- ZnSe (space group F-43m), Br migration by the interstitial mechanism, zinc-blende, charge -1: r2SCAN meta-GGA migration barrier for 3D diffusion 0.32 eV
- N3Sr2V (space group C2/c), (021)-oriented surface, outermost layer Sr, subsurface N, Sr (out of SrN), N (out of SrN), V, N and SrN, from the bulk band edges: HSE06 hybrid DFT EA 0.43 eV